Computed values

| Formula | Symmetry | Case | Functional | Result |
|---|---|---|---|---|
| Sc2O2S | P6_3/mmc, hexagonal | - | r2SCAN for the defects, against the other code's G0W0 band edges | p-type Fermi-level pinning energy relative to the G₀W₀ valence band maximum 0.56 eV; n-type pinning energy below the G0W0 conduction band minimum -0.36 eV |
| Sc2Mo | Cmcm | - | r2SCAN meta-GGA | maximum local moment m_max 0.87 μ_B; magnetization 0.00 T; magnitude of the spin polarization at the Fermi level 0.00 %; magnetic energy difference ΔE = E_other − EFM (lowest-energy other order) -16 meV per magnetic atom |
| chalcopyrite MgSiP2 | - | - | r2SCAN+rVV10 | net magnetization 0.00 μB/atom |
| TaAs6O12 | R-3, rhombohedral | - | r2SCAN meta-GGA | V/N 15.2 Å³/atom |
| Na7Cd2 | P-3m1, trigonal | (10-13) face | r2SCAN+rVV10 | γ_surf 0.37 J m-2 |
| NaGe2N3 | Cmc2_1, orthorhombic | temperature: 300, mass of: Na, mass: 92.0 | Boltzmann equation in r2SCAN, with Na's mass set to 92 | κl,avg (300 K, BTE, r2SCAN, mass of one element modified) 16.93 W/(m·K); largest principal value of the r2SCAN BTE lattice thermal conductivity tensor at 300 K with the mass of one element artificially altered 18.37 W/(m·K); r2SCAN BTE phonon thermal conductivity κph in the direction of poorest heat conduction at 300 K, with one element assigned a different mass 15.39 W/(m·K); κ_lat anisotropy ratio (max/min) at 300 K from the r2SCAN phonon BTE with mass substitution on a single element 1.19; orientationally averaged lattice thermal conductivity κl at 300 K with monoisotopic elements and mass substitution on one species (Peierls–Boltzmann equation, r2SCAN) 17.21 W/(m·K); mean relative phonon linewidth at 300 K (BTE, r2SCAN, one element's mass changed) 0.95 % |
| CuGa5Te8 | P-42m, tetragonal | - | phonons at Γ and the response to a field (r2SCAN+rVV10) | ε_static as supplied to AMSET 13.2; effective polar-mode energy Epo 23 meV |
| Nb5Sn | Cmmm, orthorhombic | - | r2SCAN, with independent particles | extinction coefficient k of the film at 193 nm 2.64; index of refraction of the film at 193 nm 1.28; film thickness required to reach an optical density of 3 at 193 nm 41 nm |
| AgGaGeO4 | R3c, rhombohedral | - | r2SCAN meta-GGA | piezoelectric d coefficient for hydrostatic loading 3.0 pC/N; minimum principal strain per unit electric field along the polar axis -2.64 pC/N; highest piezoelectric charge constant in shear 13.2 pC/N; largest squared coupling factor of the thickness-shear mode 6.9 % |
| CdSb4Te7 | P-3m1, trigonal | - | r2SCAN+D4 with independent particles and HSE06's gap, where absorption reaches 1 per μm | optical absorption edge taken at α = 1 μm⁻¹ 0.73 eV |
| L21 Cu2MnIn | - | double counting: following, bands: r2scan, kelvin: 600 | r2SCAN+DMFT at 600 K | relative resistivity variation (assumed scattering rate 1/τ → 0.1/τ) 15 %; paramagnetic PF (DMFT, 600 K) 5.8 μW/(cm K²); κel (DMFT, PM phase, T = 600 K) 23.4 W/(m·K) |
| MgHgSeS | P3m1, trigonal | - | derived from AMSET without the carriers' screening of phonons (r2SCAN's bands fitted to HSE06's, with spin-orbit coupling), and from the phonons' Boltzmann equation (r2SCAN+rVV10) | maximum p-type thermoelectric figure of merit at 900 K (κL scaled from 300 K) 0.928 |